Calculated properties

| compound | space group | case | lab value | functional | calculated band gap [eV] |
|---|---|---|---|---|---|
| cuprite (Cu2O) | - | under uniaxial strain of +1.5% in the [001] direction, other dimensions fixed | unstrained Cu2O (Pn-3m): band gap = 2.17 eV (0 K, direct) | LDA+U | 0.8 |
| ordered Mg0.5Zn0.5SnO3 | R3, #146 | at 8 GPa | - | HSE06@PBE | 4.0 |